| Formula | System | Theory | Remark | log10(rate/s⁻¹) per free site from the gas at 1 Torr, 400 °C | log10 of the rate coefficient in s⁻¹ for crossing the barrier out of the adsorbed state at 100 °C | log10 of the rate coefficient in s⁻¹ for crossing the barrier out of the adsorbed state at 200 °C | log10 of the rate coefficient in s⁻¹ for crossing the barrier out of the adsorbed state at 300 °C | log10 of the rate coefficient in s⁻¹ for crossing the barrier out of the adsorbed state at 400 °C |
|---|---|---|---|---|---|---|---|---|
| dried amorphous SiO2, with strained, exposed Si and 1.4 free OH per nm² | reaction O-H* + AlMe3 → O-AlMe2* + CH4 (first ligand exchange), slab model with a 1.45 nm² lateral cell | transition-state theory on rev-vdW-DF2//r2SCAN+rVV10 | r2SCAN+rVV10 missed its lab check on barriers; one patch of a glass that a learned potential made | 4.1 | 8.9 | 9.5 | 10.0 | 10.3 |